DFT results

Formula; Space group; System; Theory; Remark; Result
Cr3Nb4; #191; -; HSE06; -; theoretical band gap 0.0 eV
pyrochlore Ir2Lu2O7; -; S on the O site (SO) (next to 4 Lu), 1 in 28; vdW-DF; doubtful: it includes the strain energy of another functional's geometry; substitution energy 5.2 eV
Ag2CaSi2; #139; neutral antisite Ag on the Ca sublattice (AgCa), 25-atom cell; PBEsol; -; density of states within about 0.4 eV of the Fermi level 0.328 states/eV per atom
AgCaPdSi2 (100); #119; 10.5 Å film; HSE06; -; density of states within about 0.2 eV of the Fermi level 0.407 states/eV per atom
AuLa2Mg4Pd; #38; Ni on the Au site (NiAu), 1 in 4; PET-OMat-S (machine-learned potential); -; substitution energy 1.1 eV
FeRh4; #139; Ni on the Fe site (NiFe), 1 in 5; PBEsol; not the ground state; "density of states within about 0.4 eV of the Fermi level 1.327 states/eV per atom; spin polarisation near the Fermi level 2.13 %; net spin moment of the cell 11.36 μB; largest spin moment on one atom 2.564 μB"
Cd3HgSe8Sn4; #160; -; BEEF-vdW; -; energy of mixing from SnHgSe2 and SnCdSe2 in the R3m structure 0.624 meV/atom
ordered GaP0.5As0.5; -; thin film exposing the (110) face, about 10 Å thick, with Sb for the outermost As; HSE06; -; ionization energy 5.0 eV
TiNb; P4/mmm; -; HSE12; -; theoretical band gap 0.0 eV
LiNa2S4Ta; #111; Mo on the Ta site (MoTa), 1 in 4; r2SCAN; -; "net spin moment of the cell 1 μB; largest spin moment on one atom 0.732 μB"
Cu5P2 (110); #72; 10.2 Å film; r²SCAN+D3(BJ)-ATM; -; surface energy 1.2 J/m²
Zr2TaS6; C2/m; -; rVV10; without LO-TO splitting; highest zone-center phonon 336 cm⁻¹
Cs2H4Pd; #136; neutral H self-interstitial (H(i)), 28-atom cell; DD-PBE0; -; "theoretical widest gap near the Fermi level 3.334 eV; theoretical gap between filled and empty levels 3.334 eV; net spin moment of the cell 1 μB; largest spin moment on one atom 0.364 μB"
CdMgTe6Zn4; #25; -; HSE06; -; "theoretical widest gap near the Fermi level 2.107 eV; theoretical gap between filled and empty levels 2.107 eV"
GeRu2SiY; #107; -; r²SCAN-L; doubtful: it includes the strain energy of another functional's geometry; formation energy -0.8 eV per atom
AlNb5PtW; #25; -; PET-OMat-S (machine-learned potential); -; "shear modulus (Hill average) 70.98 GPa; Young's modulus (Hill average) 187.8 GPa; highest zone-centre vibration of the computed cell 299.7 cm⁻¹; energy of mixing from W6PtAl and Nb6PtAl in the Pm-3 structure 0.371 meV/atom; Poisson's ratio (Hill average) 0.323; longitudinal speed of sound in a polycrystal 5.101 km/s"
MgZn4CdHg4Se4Te6; P1; -; LDA; -; volume 28 Å³ per atom
AsInSeZn (11-20); #160; 12.5 Å film; HSE06; -; surface energy 0.4 J/m²
Nb2RuTa2 (001); #139; 16.3 Å film; r2SCAN; -; work function 4.1 eV
Ag5CuO8Zn; #71; -; PBEsol; -; volume 15 Å³ per atom
N2OTi6 (10-10); #162; 17.8 Å film; HISS; doubtful: it includes the strain energy of another functional's geometry; surface energy 3.0 J/m²
HfPdSn; #186; -; r2SCAN; -; density of states within about 0.4 eV of the Fermi level 0.221 states/eV per atom
CoCu2; #139; -; PBEsol; -; magnetic moment 0.5 μB per atom
AgAu2SrZn2 (10-10); #164; 7.7 Å film; LDA; -; density of states within about 0.2 eV of the Fermi level 0.378 states/eV per atom
MoNi3; #194; neutral vacant Mo site (VMo), 24-atom cell; HSE06; -; density of states within about 0.4 eV of the Fermi level 0.441 states/eV per atom
Pb2MgGeS4; Pmm2; -; PET-OMat-S (machine-learned potential); -; volume 23 Å³ per atom
Pb4S4SeSn; #8; -; HSE06; -; "theoretical widest gap near the Fermi level 0.632 eV; theoretical gap between filled and empty levels 0.632 eV"
SrCaNI; R3m; neutral Sr vacancy, 28-atom cell, from the pure elements; SOGGA; doubtful: it includes the strain energy of another functional's geometry; formation energy 4.7 eV
LiF2H; R-3m; neutral Li vacancy, 32-atom cell, from the pure elements; mBEEF; doubtful: it includes the strain energy of another functional's geometry; formation energy 7.9 eV
Sr2RhCoSi2; P-4m2; -; r2SCAN; -; "lattice constant a 3.983 Å; lattice constant c 9.077 Å"
Ag4AlAu5 (110); #123; 8.3 Å film; LDA; doubtful: it includes the strain energy of another functional's geometry; surface energy 1.5 J/m²
Pt2SnY2 (100); #127; 7.6 Å film; LDA; -; theoretical band gap 0.0 eV